First-principles data

U2Ru3Al in P63/mmc, no. 194 | PBEsol | ΔE_f: -0.30 eV per atom